Cu2O (Pn-3m), Zn on Cu's site next to interstitial H, in its lowest form at each charge; DFT-HSE06 (remark: the supercell may bias an open shell's anisotropy; it may have changed its form; a charge isn't stable at this strain; not checked against measurements); defect level (0/-1) above E_v with -2% biaxial strain in the (001) plane, in the energetically preferred orientation: 2.092 eV
Ti(C6H6)2/SiH3N(CH3)2 thermal ALD of Ti5Si3 (Ti(C6H6)2 dosed first) on Si/Ti-terminated Ti5Si3(0001), doses: 10 Pa for 2 s then 100 Pa for 10 s, with 5 s purges; a mean-field microkinetic model on rev-vdW-DF2 (worse than guessing on published processes) (remark: this model missed its lab check; growth from the precursor alone may be false; the model has no sink for the precursor's carbon, so any that stays limits growth; no growth of Ti5Si3, with solid SiC favoured; that may be false, as this functional puts deposition too far uphill); net Si growth per cycle at 300 °C: 0.00 atoms/nm²; net Ti growth per cycle at 300 °C: 0.00 atoms/nm²; net Si growth per cycle at 400 °C: 0.00 atoms/nm²; net Ti growth per cycle at 400 °C: 0.00 atoms/nm²